First-principles data

At the DFT-PBEsol level, the (101) surface plane of Pt3Mg5 (space group I4/mcm) (11.7 Å thick film) shows a work function Φ of 3.71 eV.
According to DFT-PBEsol, ZrHfAs2S2 (space group Imm2) has a wavenumber of the lowest-lying optical phonon at the Brillouin zone centre (negative if imaginary) of 107.1 cm-1.
At the LDA+U level, a Mn_Zn center in ZnCu6O8 (space group Fm-3m) (substituted fraction x = 1/4) (remark: doubtful) shows a M_tot per cell of 5.112 μB.
According to DFT-PBEsol, Y2Sc2AlN5 (space group C2/m) has an incompressibility of 192 GPa.
According to DFT-PBEsol, the (001) surface plane of ZnAgPd3 (space group C2/m) (21.1 Å thick film) has a surface energy σ of 1.60 J/m2.
According to MS-B86bl, an Ir_Co center in Al4Ni2PtCo (space group P4mm) (substituted fraction x = 1/4) (remark: doubtful: it includes the strain energy of another functional's geometry) has a substitution energy E_sub of -0.61 eV.
In experiments on undoped MoZnO4 (wolframite, P2/c), the band gap is 3.22 eV. At the DFT-PBEsol level, a F_O center (site 3 of 5) in MoZnO4 (space group C2/m) (substituted fraction x = 1/16) shows a calculated largest spacing between adjacent energy levels near the Fermi level of 2.898 eV and a calculated HOMO-LUMO gap of 0.038 eV.
At the TASK level, CdMnMg2S2Te2 (space group Cm) shows a maximum site-projected spin moment of 4.556 μB.